First-principles data

1. Co(CO)3(NO) adsorbed on bare Mo(110), coverage 0.89 per nm², intact: vdW-DF2 shortest Co-Mo bond length between adsorbate and surface 2.66 Å